Calculated properties

formula; space group; theory; result
NaMgP; P4/nmm; LAK; "density 2.07 g/cc; signed distance to the hull of all other phases (positive above) 22 meV/atom"
Cs12GaGe4NbS18; Cm; r2SCAN+rVV10; signed distance to the hull of all other phases (positive above) 39 meV/atom
CaLaNi10; P6/mmm; r2SCAN meta-GGA; V/N 13.7 Å^3/atom
Sc2Se4Zn; Fd-3m; r2SCAN+rVV10; V/N 23.5 Å^3/atom
Co3MnNi4Si4; P63/mmc; r2SCAN meta-GGA; V/N 10.7 Å^3/atom
CsMn2NaP2; P4/nmm; HSE06 hybrid DFT; theoretical minimum direct band gap 1.55 eV
AlBBeMnO6; C2; HSE06 hybrid DFT; heat of formation -2.42 eV atom⁻¹
CoSnZn2; P42/mnm; r2SCAN+rVV10; V/N 16.7 Å^3/atom